We ran r2SCAN on Be on In's site next to P on In's site in zinc-blende InP (F-43m) (charge +1, Cs symmetry, local vibrational mode: the 9th highest of 14 found about its light atoms, mostly of atoms other than the defect's Be and P, in a phonon gap) (remark: further local modes may be missing; the cell may be too small) and found that its mode KE fraction on one P at 2.22 Å from defect Be (lower of 2 values) is 0.06, its proportion of the vibrational mode's kinetic energy localised on the beryllium of the defect is 0.05 and its proportion of the vibrational mode's kinetic energy localised on the phosphorus of the defect is 0.02.
We ran transition-state theory with Eckart tunneling on PW6B95-D3(BJ)//ωB97X-D3(BJ) on Ti(CH3)Cl3 + Al(C2H5)3 → Ti(C2H5)Cl3 + Al(C2H5)2(CH3) (gas-phase ligand exchange) (remark: not checked against measurements) and found that its base-10 logarithm of the limiting high-pressure rate constant k_∞ in cm³ molecule⁻¹ s⁻¹ at 100 °C is -16.9, its base-10 logarithm of the limiting high-pressure rate constant k_∞ in cm³ molecule⁻¹ s⁻¹ at 200 °C is -16.8, its base-10 logarithm of the limiting high-pressure rate constant k_∞ in cm³ molecule⁻¹ s⁻¹ at 300 °C is -16.7 and its base-10 logarithm of the limiting high-pressure rate constant k_∞ in cm³ molecule⁻¹ s⁻¹ at 400 °C is -16.6.
We ran transition-state theory on r2SCAN+rVV10 on a single rhenium atom on the (100) face of rhodium (remark: this method missed its lab check on barriers; the adatom is metastable, as it's lower once it enters or rearranges the surface; the program warned about an electronic state; the prefactor is assumed, and may be tenfold off) and found that its rate per path of the adatom exchange mechanism with a surface-layer atom at 25 °C is 86 s⁻¹, its rate per path of the adatom exchange mechanism with a surface-layer atom at 100 °C is 11000 s⁻¹, its rate per path of the adatom exchange mechanism with a surface-layer atom at 250 °C is 2.9e+06 s⁻¹ and its rate per path of the adatom exchange mechanism with a surface-layer atom at 400 °C is 6.4e+07 s⁻¹.
When a Re_Ge center in ordered GeSe0.75S0.25 (P-1) (ordered alloy, 2i site coordinated by 1 S and 2 Se, mean distance 2.53 Å) is calculated with r2SCAN+rVV10, the QTAIM charge of the Re atom with the defect in the +1 charge state is 0.77 e, the QTAIM charge of the Re atom with the defect in the 0 charge state is 0.62 e and the QTAIM charge of the Re atom with the defect in the -1 charge state is 0.46 e.
When a Ga atom (neighbours O at 1.85, 1.87 and 1.89 Å; H at 1.56 Å; nearest metal Ga at 3.05 Å; 1.56 Å from the defect) at an O vacancy holding one H (charge -1; as H on metal; the missing O was bonded to 1 In and 2 Ga; nearest metals Ga at 1.7 Å, In at 1.8 Å, Ga at 2.2 Å, Ga at 3.2 Å and Ga at 3.3 Å) in amorphous In-Ga mixed oxide with a molar In-to-Ga ratio of 1:5 is calculated with LAK on r2SCAN geometries (remark: such values missed their lab check; a learned potential made the glass; metals trap two of the electrons, and in HSE06 such forms are almost never as stable as charge +1), the C_Q(⁷¹Ga) is -22.4 MHz and the EFG asymmetry parameter η is 0.28.
When the homogeneous gas reaction in which RhCl3 oxidatively adds Si2H6 to afford Rh(SiH3)2Cl3 is calculated with PBE0-D3(BJ)//ωB97X-D3(BJ) (remark: the same calculation in ωB97M-V missed its lab check on activation energies; a ground state's spin is unsure; one step's saddle wasn't found in DFT), the H(TS) − H(separated reactants) at 298 K for triplet step 2 of 2 is -99.5 kJ/mol.
We ran LAK ΔSCF on r2SCAN geometries on an In atom (neighbours O at 2.04, 2.15, 2.30, 2.34 and 2.39 Å; H at 1.85 Å; nearest metal Zn at 3.03 Å; 1.85 Å from the defect) at an O vacancy holding two H (charge 0; as two H on metals; the missing O was bonded to 2 In and 1 Zn; nearest metals Zn at 2.0 Å, In at 2.1 Å, Zn at 2.9 Å, In at 3.1 Å and Zn at 3.4 Å) in amorphous In-Ga-Zn oxide (In:Ga:Zn = 2:1:2) (remark: not checked against measurements; a learned potential made the glass; includes a lasting rearrangement of the glass) and found that its In 3d core-level binding energy shift relative to the In average in the defect-free film is -0.03 eV.
When an unsupported nanowire of diameter 0.45 nm with its axis along [100], made of zirconium mononitride (Fm-3m) (6 atoms/cell, cell formula Zr3N3, 300 K, I ∥ wire axis) is calculated with PBEsol + non-self-consistent spin-orbit coupling on rescaled r2SCAN geometries (remark: not checked against measurements; run without spin, though it may be magnetic), the ballistic-limit conductance (chemical potential shift Δμ = -0.2 eV) is 1.00 G₀, the ballistic-limit conductance (chemical potential shift Δμ = -0.1 eV) is 1.02 G₀, the ballistic-limit conductance (chemical potential shift Δμ = +0.1 eV) is 1.98 G₀ and the ballistic-limit conductance (chemical potential shift Δμ = +0.2 eV) is 2.01 G₀.